Sc3CoAg2 (space group P4/mmm)
functional: LAK
D(E) averaged from about 0.2 eV below to about 0.2 eV above EF: 0.557 states/eV per atom
spin polarization near the Fermi level: 15.08 %
maximum site-projected spin moment: 1.448 Bohr magnetons

Ba2ZnAl (space group Imm2), -2.25% biaxial strain in the (100) plane
functional: N12
remark: doubtful: the k-mesh, or the interpolation on it, may be too coarse
D(E) averaged from about 0.2 eV below to about 0.2 eV above EF: 0.750 states/eV per atom
Fermi-surface average of vF: 3.642 10⁵ m/s
strain-induced change in total energy: 7.117 meV per atom